First-principles data

Q: What does PBEsol give for a two-dimensional crystal of Re$_2$SSe$_3$ (remark: doubtful)?
A: The work function φ is 4.43 eV.

Q: What does PBE give for PdNiSi2 (P21/m)?
A: The mean density of states in a window of roughly ±0.2 eV centred on E$_F$ is 0.324 states/eV per atom.

Task: estimate the r2SCAN result for In2AlSb3 (P3m1) (remark: without LO-TO splitting).
Answer: highest-frequency Γ mode without LO–TO splitting 318 cm⁻¹

Task: estimate the PET-OMat-S (machine-learned potential) result for MoWO6 (P4/mmm) (+1.5% biaxial strain in the (001) plane).
Answer: strain energy 11.16 meV per atom and average in-plane stress (tensile positive) 8.131 GPa